Crystal & Space group & System & Theory & Remark & Result \\
\hline
transition state for B diffusion into Si-terminated NbSi2(10-12) & - & B areal density 1.0 × 10¹⁴ cm⁻², lowest-energy subsurface site no deeper than 2.15 Å ↔ lowest-energy site at 2.15–4.3 Å depth & rev-vdW-DF2 & the saddle leads to a state with a displaced host atom & largest displacement of a host atom 1.33 Å; strain energy of the host lattice 2.78 eV \\
ligand exchange [Hf(OH)6]²⁻ + C2H5NO2 → [Hf(C2H3NO2)(OH)4]²⁻ + 2 H2O in water & - & ligand, in any protonation state: acetohydroxamate & LC-ωPBE-D3(BJ)/SMD//B3LYP-D4 with no outer waters & not checked against measurements, and ωB97M-V/SMD's mean absolute error on binding constants is 9.3 log units & log10 of the equilibrium constant at 25 °C 5.6 \\
amorphous Ga2O3 & - & O atom (bonded to 3 Ga at 1.83 to 2.01 Å) (the lower in coupling of 2 such), defect-free, melt-quenched sample 8 & LAK on r2SCAN geometries & such values missed their lab check; a learned potential made the glass & quadrupole coupling C_Q of ¹⁷O 4.36 MHz \\
Ge(110)-H surface & - & reaction Ga(CH3)3(g) + H* → Ga(CH3)2* + CH4(g) (exchange with a surface group; the two bonds swap partners) at a surface Ge atom, cell cross-section 1.36 nm² parallel to the surface & RPBE//r2SCAN+rVV10 & not checked against measurements & adsorption energy before reaction (negative if bound) 0.23 eV; reaction energy (from the separated reactants to the separated products) -0.69 eV; reaction energy (from the separated reactants to the adsorbed products, before desorption) -0.57 eV; desorption energy of the gaseous product -0.12 eV \\
reaction SiH3CH3* → CH3* + SiH3* on Co/Si-terminated CoSi(100) precovered with 1.3 iPr-amd per nm² & - & 1.56 nm² cell, iPr-amd: N,N'-diisopropylacetamidinate & r2SCAN+rVV10//rev-vdW-DF2 & the same calculation in rev-vdW-DF2 missed its lab check on clean surfaces' barriers; the barrier may be too high, as the path starts above the reactants' lowest state; the clean surface was searched harder than the layer; the slab's lower magnetic state isn't used; the clean surface's cell may differ in width; the clean surface's value is doubtful & energy of the transition state less that on the clean surface, both relative to the gas 0.14 eV \\
a-In-Ga-O (cation ratio In:Ga = 1:5) & - & Ga atom (with a share of the trapped electrons; neighbours O at 1.81, 1.89 and 1.91 Å; nearest metal In at 2.48 Å; 2.23 Å from the defect) at an O vacancy holding one H (charge -1; as H on metal; the missing O was bonded to 1 In and 2 Ga; nearest metals In at 1.8 Å, Ga at 2.0 Å, Ga at 2.2 Å, Ga at 3.3 Å and Ga at 3.5 Å) & HSE06 on r2SCAN geometries & such values missed their lab check; a learned potential made the glass; metals trap two of the electrons, and in HSE06 such forms are almost never as stable as charge +1 & quadrupole coupling C_Q of ⁷¹Ga -25.0 MHz; field-gradient asymmetry η 0.19 \\
a-In-Ga-O (cation ratio In:Ga = 2:1) & - & O atom (neighbours In at 2.05 Å (which has 5 O), In at 2.13 Å (6 O), In at 2.17 Å (6 O)), defect-free, melt-quenched sample 6 & r2SCAN ΔSCF & not checked against measurements; a learned potential made the glass & core-level O 1s binding-energy shift (relative to its element's mean in the defect-free film) -0.23 eV \\
monoclinic hafnium oxide & P21/c, monoclinic & Lu–C complex (Lu(Hf)–C(O)), charge +2, spin 1/2, on the O site with 3 Hf at a mean 2.08 Å, about C1 symmetry, nucleus: Lu with 6 O at 2.13 to 2.28 Å and 1 C at 2.65 Å, part of the defect, 2.65 Å from the atom with the most spin & PBEsol on HSE06 geometries & the isotropic part lacks core polarization & isotropic ¹⁷⁵Lu hyperfine coupling a -8.00 MHz; axial ¹⁷⁵Lu hyperfine coupling b (A∥ = a + 2b) 1.56 MHz \\
aqueous HO2⁻ etch step that breaks the Ti-O bond of the TiO2 model cluster Ti(OH)3-OTi(OH)3 but not the etchant's O-O bond & - & microsolvated by 3 extra waters, 1 mol/L etchant, metal binds the entering ligand first & ωB97M-V/SMD//B3LYP-D4 & this method missed its lab check; the change with temperature is unreliable; the metal has fewer neighbors than in many solids, so may react far more easily than its film; the metal may hold too few waters; ωB97M-V's barriers on metals are below measured ones; forms with a further bridge, which can be much lower, were left out & Gibbs energy barrier at 80 °C (largest rise from the reactants or any minimum reached first) 33.2 kJ/mol; log10 of the Eyring rate per bond in s⁻¹ (80 °C, 1 mol/L of etchant) 8.0 \\
gaseous La(OH)(OiPr)2 & - & name: hydroxodiisopropoxolanthanum & G0W0@ωB97X-D3(BJ)//ωB97X-D3(BJ) & not checked against measurements & binding energy of occupied level 1 (counted from the highest, with levels of like energy grouped) 9.3 eV; binding energy of occupied level 2 (counted from the highest, with levels of like energy grouped) 9.5 eV; binding energy of occupied level 3 (counted from the highest, with levels of like energy grouped) 10.5 eV; binding energy of occupied level 4 (counted from the highest, with levels of like energy grouped) 12.4 eV; binding energy of occupied level 5 (counted from the highest, with levels of like energy grouped) 12.7 eV; binding energy of occupied level 6 (counted from the highest, with levels of like energy grouped) 13.5 eV \\
reaction ScCp2Cl* + H* → ScCp2* + HCl* on Al/Sc-terminated Al3Sc(111) precovered with 10.3 H per nm² & - & 2.03 nm² of surface per periodic cell & harmonic transition-state theory on RPBE//rev-vdW-DF2 & the saddle has no imaginary mode on a rigid slab; may be too fast, as any rise to the separated fragments isn't counted & log10 of the forward rate constant in s⁻¹ (200 °C, per site at unit coverages) -5.2; log10 of the forward rate constant in s⁻¹ (300 °C, per site at unit coverages) -2.1; log10 of the forward rate constant in s⁻¹ (400 °C, per site at unit coverages) 0.2 \\
magnesium oxide (MgO) & - & N–N complex (N(O)–N(O)), ground-state configuration in each charge state & HSE & the supercell may bias an open shell's anisotropy; not checked against measurements & slope of the formation energy with tensile biaxial strain in the (001) plane (charge +2, Fermi level at the valence band top, minimum over orientations) -254 meV/%; slope of the formation energy with tensile biaxial strain in the (001) plane (charge +2, Fermi level at the valence band top, maximum over orientations) -181 meV/%; slope of the formation energy with tensile strain under uniaxial stress along [110] (charge +2, Fermi level at the valence band top, minimum over orientations) -227 meV/%; slope of the formation energy with tensile strain under uniaxial stress along [110] (charge +2, Fermi level at the valence band top, maximum over orientations) -16 meV/% \\
complex formed between MoCl5 and SiH3OH in the gas phase before they react to yield Mo(OSiH3)Cl4 and HCl & - & doublet; second reactant: a molecular model of a lone silanol, in its smallest model; surface modeled: silica & PBE0-D3(BJ)//ωB97X-D3(BJ) & not checked against measurements & enthalpy at 298 K relative to the separated reactants -53.2 kJ/mol \\
α-cristobalite SiO2(101) surface with a single-silanol density of 4.9 nm⁻² & - & reaction Cr(CO)6 → Cr(CO)5* + CO (neutral ligand's displacement), cell cross-section 1.63 nm² parallel to the surface & transition-state theory on r2SCAN+rVV10 & not checked against measurements & log10 of the rate constant of crossing the barrier in s⁻¹ (from the adsorbed state, 300 °C) -0.7; log10 of the rate constant of crossing the barrier in s⁻¹ (from the adsorbed state, 400 °C) 1.5 \\
pristine GaN (10-10) facet & - & surface N atom (bonded to 3 Ga, and to C of the adsorbate; level with the adsorbate-free surface's top heavy atom) beside reacted W(CO)6 (split into C6O5W (on Ga and N) and O (on Ga)), areal coverage of 1.01 per square nanometer & HSE06 ΔSCF on r2SCAN+rVV10 geometries & its lab check passed, but had no case like this; other products may be lower & core-level N 1s binding energy (from the vacuum level of the adsorbate-free surface, calibrated to one measured line) 402.80 eV; core-level N 1s binding-energy shift (relative to the substrate's own line) 1.01 eV \\
the reaction Co(CO)3(NO)* → Co(CO)3* + NO* on Si-terminated CoSi2(111) precovered with 2.7 N(CH3)2 per nm² & - & 1.12 nm² cell & optB88-vdW//rev-vdW-DF2 & the same calculation in rev-vdW-DF2 missed its lab check on clean surfaces' barriers; any barrier to entering the layer is left out; DFT didn't follow the whole path & energy of the transition state relative to the gas-phase reactant -0.60 eV \\
an O vacancy holding one H in amorphous In-Ge oxide (In:Ge = 5:1) & - & - & HSE & a learned potential made the glass; not checked against measurements; in r2SCAN it would probably ionise first at some sites & standard deviation over sites of the lowest single-hop barrier (charge +1, H moves among the metals) 0.64 eV; standard deviation over sites of the lowest single-hop barrier (charge +1, from H on metal to a hydroxyl) 0.35 eV \\
monoclinic ZrO2 & P21/c & N on O's site next to Sr on Zr's site, charge +3, on the O site with 3 Zr at 2.05 to 2.16 Å, atom: O with 1 N at 1.27 Å, 2 Zr at 2.27 to 2.60 Å and 1 Sr at 2.41 Å, 1.3 Å from the defect & PBEsol ΔSCF on r2SCAN geometries & such values missed their lab check; less sure, as charge may have moved towards the hole & core-level O 1s binding-energy shift (relative to the same site in the perfect crystal) 4.27 eV; core-level O 1s binding-energy shift (relative to the mean over O's sites in the perfect crystal) 4.04 eV \\
reaction AlH2(EtCp)* → AlH(EtCp)* + H* on Al-terminated Ni2Al3(10-11) & - & - & rev-vdW-DF2 & this method missed its lab check & energy of the transition state relative to the gas-phase reactant -2.07 eV \\
BHBr2(ads) → BBr2(ads) + H(ads) on the W(110) surface & - & - & optB88-vdW//rev-vdW-DF2 & not checked against measurements & reaction energy (each species adsorbed separately) -0.02 eV \\
luzonite Ga0.75Al0.25As & P-43m, cubic & substitutional Ta impurity at the Al site, atomically ordered alloy & HSE & a charge may not be stable & highest stable charge 2 e \\
the reaction Rh(C2H4)2(Cp)* + O* → Rh(C2H4)2* + cyclo[CH(O)CHCHCHCH]* on Rh(111) precovered with 10.2 O per nm² & - & 1.57 nm² cell & harmonic transition-state theory on rev-vdW-DF2 & this method missed its lab check on clean surfaces' barriers; includes a transfer of charge that depends on the cell, and is probably overstated; only an estimate, as no saddle converged; may be too fast, as any rise to the separated fragments isn't counted & log10 of the forward rate constant in s⁻¹ (200 °C, per site at unit coverages) -2.3; log10 of the forward rate constant in s⁻¹ (300 °C, per site at unit coverages) 0.5; log10 of the forward rate constant in s⁻¹ (400 °C, per site at unit coverages) 2.5 \\
amorphous 10:1:1 indium-gallium-zinc oxide & - & 15 O atoms (those within 4 Å of the defect) at an O vacancy with one H 2.3 Å away (charge -1; as H on metal; the missing O was bonded to 3 In; the metals nearest to the vacant site are In at 1.5 Å, In at 1.9 Å, In at 2.3 Å, In at 3.1 Å and In at 3.5 Å) & r²SCAN & not checked against measurements; a learned potential made the glass; it may ionize in a larger cell; metals trap two of the electrons, and in HSE06 such forms are almost never as stable as charge +1; without the cell's charged background, about 0.2 eV higher per unit of positive charge & mean initial-state O 1s binding-energy shift (relative to the same atoms without the defect) -0.09 eV \\
C in place of one Ti atom 0.4 Å below the Si/Ti-terminated TiSi(210) surface & - & axes b < c < a, C relaxes off the site & r2SCAN+rVV10 on rescaled rev-vdW-DF2 geometries & the same calculation in rev-vdW-DF2 missed its lab check on pure metals & substitution energy (C taken from gaseous CH4 minus 2 H2, Ti returned to solid Ti) 4.72 eV; segregation energy (from the like site 5.1 Å deep, negative if this site is favored) -1.33 eV \\